SrZn2Al2 (I4/mmm, tetragonal), using the LaZn2Al2 cell parameters; r²SCAN; phonon-induced electrical resistivity parallel to the basal plane at 300 K 8.588 μΩ·cm; phonon contribution to the c-axis resistivity at 300 K 10.49 μΩ·cm; λ 0.307; conduction-electron mean free path at 300 K 14.63 nm
Ru2GaP (P4/mmm); r²SCAN; phonon-induced electrical resistivity parallel to the basal plane at 300 K 6.366 μΩ·cm; phonon contribution to the c-axis resistivity at 300 K 9.783 μΩ·cm; λ 0.270; conduction-electron mean free path at 300 K 19.37 nm
ordered W0.375Mo0.625 (P-4m2, tetragonal), using the Ta3Mo5 cell parameters; GGA-PBEsol; phonon-induced electrical resistivity parallel to the basal plane at 300 K 7.565 μΩ·cm; phonon contribution to the c-axis resistivity at 300 K 7.569 μΩ·cm; λ 0.368; conduction-electron mean free path at 300 K 11.54 nm
SrPdCu2 (R-3m, rhombohedral); r²SCAN; phonon-induced electrical resistivity parallel to the basal plane at 300 K 6.845 μΩ·cm; phonon contribution to the c-axis resistivity at 300 K 30.09 μΩ·cm; λ 0.274; conduction-electron mean free path at 300 K 13.56 nm
Y2PtAu (P4/mmm); r²SCAN; phonon-induced electrical resistivity parallel to the basal plane at 300 K 22.14 μΩ·cm; phonon contribution to the c-axis resistivity at 300 K 23.00 μΩ·cm; λ 0.687; conduction-electron mean free path at 300 K 4.390 nm
fcc iridium, uniaxial [111] strain of -2.25%, laterally clamped; r²SCAN; phonon-induced electrical resistivity parallel to the basal plane at 300 K 4.214 μΩ·cm; phonon contribution to the c-axis resistivity at 300 K 4.265 μΩ·cm; λ 0.407; conduction-electron mean free path at 300 K 9.339 nm; vs measured: unstrained Ir (Fm-3m): resistivity = 5.1 μΩ cm (295 K, residual resistivity subtracted), electron–phonon coupling constant = 0.34 (by McMillan's formula, from Tc and Debye temperature with mu* = 0.13); unstrained Ir (fcc, Fm-3m): resistivity = 5.3 μΩ cm (273 K)
SrAgGaN (P4/nmm); r²SCAN; phonon-induced electrical resistivity parallel to the basal plane at 300 K 18.77 μΩ·cm; phonon contribution to the c-axis resistivity at 300 K 210.2 μΩ·cm; λ 0.446; conduction-electron mean free path at 300 K 10.53 nm
VW2N3 (R32); r²SCAN; phonon-induced electrical resistivity parallel to the basal plane at 300 K 19.50 μΩ·cm; phonon contribution to the c-axis resistivity at 300 K 15.45 μΩ·cm; λ 0.746; conduction-electron mean free path at 300 K 3.973 nm
BaMgAg2 (R-3m); r²SCAN; phonon-induced electrical resistivity parallel to the basal plane at 300 K 12.49 μΩ·cm; phonon contribution to the c-axis resistivity at 300 K 33.88 μΩ·cm; λ 0.336; conduction-electron mean free path at 300 K 10.32 nm
InGa2 (R-3m, rhombohedral); r²SCAN; phonon-induced electrical resistivity parallel to the basal plane at 300 K 17.94 μΩ·cm; phonon contribution to the c-axis resistivity at 300 K 13.58 μΩ·cm; λ 0.905; conduction-electron mean free path at 300 K 7.054 nm
ordered W0.4Mo0.6C (P-6m2, hexagonal); r²SCAN; phonon-induced electrical resistivity parallel to the basal plane at 300 K 9.215 μΩ·cm; phonon contribution to the c-axis resistivity at 300 K 13.28 μΩ·cm; λ 0.171; conduction-electron mean free path at 300 K 22.48 nm
Au3Pd2In (P-6m2, hexagonal), using the Au3Ag2In cell parameters; GGA-PBEsol; phonon-induced electrical resistivity parallel to the basal plane at 300 K 7.689 μΩ·cm; phonon contribution to the c-axis resistivity at 300 K 10.23 μΩ·cm; λ 0.289; conduction-electron mean free path at 300 K 14.51 nm
PtPd2Au (P4/mmm, tetragonal), using the PtPd2Cu cell parameters; GGA-PBEsol; phonon-induced electrical resistivity parallel to the basal plane at 300 K 4.151 μΩ·cm; phonon contribution to the c-axis resistivity at 300 K 4.504 μΩ·cm; λ 0.222; conduction-electron mean free path at 300 K 18.05 nm
NbTa4 (I4/mmm), on the lattice of NbW4; r²SCAN; phonon-induced electrical resistivity parallel to the basal plane at 300 K 11.95 μΩ·cm; phonon contribution to the c-axis resistivity at 300 K 13.98 μΩ·cm; λ 0.937; conduction-electron mean free path at 300 K 3.749 nm
VTiCN (R3m, rhombohedral); r²SCAN; phonon-induced electrical resistivity parallel to the basal plane at 300 K 36.46 μΩ·cm; phonon contribution to the c-axis resistivity at 300 K 54.99 μΩ·cm; λ 0.778; conduction-electron mean free path at 300 K 2.435 nm
TaPt (R-3m, rhombohedral); r²SCAN; phonon-induced electrical resistivity parallel to the basal plane at 300 K 8.926 μΩ·cm; phonon contribution to the c-axis resistivity at 300 K 23.71 μΩ·cm; λ 0.491; conduction-electron mean free path at 300 K 7.625 nm
CaMg6Sc (P-6m2, hexagonal), using the CaMg6Y cell parameters; r²SCAN; phonon-induced electrical resistivity parallel to the basal plane at 300 K 18.37 μΩ·cm; phonon contribution to the c-axis resistivity at 300 K 20.49 μΩ·cm; λ 0.270; conduction-electron mean free path at 300 K 8.597 nm
YLaAl2Si2 (P-3m1), on the lattice of CaLaAl2Si2; r²SCAN; phonon-induced electrical resistivity parallel to the basal plane at 300 K 24.91 μΩ·cm; phonon contribution to the c-axis resistivity at 300 K 41.62 μΩ·cm; λ 0.231; conduction-electron mean free path at 300 K 11.35 nm
ZnAgCu (I4mm, tetragonal); r²SCAN; phonon-induced electrical resistivity parallel to the basal plane at 300 K 4.378 μΩ·cm; phonon contribution to the c-axis resistivity at 300 K 5.958 μΩ·cm; λ 0.317; conduction-electron mean free path at 300 K 17.33 nm
SrCu2Ge (R-3m), on the lattice of SrCu2Sn; r²SCAN; phonon-induced electrical resistivity parallel to the basal plane at 300 K 28.44 μΩ·cm; phonon contribution to the c-axis resistivity at 300 K 90.65 μΩ·cm; λ 0.479; conduction-electron mean free path at 300 K 6.613 nm
HfZrZnAg (P4mm, tetragonal), using the HfZrAuAg cell parameters; GGA-PBEsol; phonon-induced electrical resistivity parallel to the basal plane at 300 K 19.21 μΩ·cm; phonon contribution to the c-axis resistivity at 300 K 73.40 μΩ·cm; λ 0.275; conduction-electron mean free path at 300 K 7.740 nm
MoN (P63/mmc), at 3 GPa; r²SCAN; phonon-induced electrical resistivity parallel to the basal plane at 300 K 12.90 μΩ·cm; phonon contribution to the c-axis resistivity at 300 K 53.95 μΩ·cm; λ 0.712; conduction-electron mean free path at 300 K 4.827 nm
copper germanide (I4/mmm, tetragonal); GGA-PBEsol; phonon-induced electrical resistivity parallel to the basal plane at 300 K 6.456 μΩ·cm; phonon contribution to the c-axis resistivity at 300 K 9.697 μΩ·cm; λ 0.283; conduction-electron mean free path at 300 K 13.59 nm
ordered V3W0.5Mo0.5 (P4/mmm, tetragonal); r²SCAN; phonon-induced electrical resistivity parallel to the basal plane at 300 K 16.95 μΩ·cm; phonon contribution to the c-axis resistivity at 300 K 17.11 μΩ·cm; λ 0.958; conduction-electron mean free path at 300 K 2.949 nm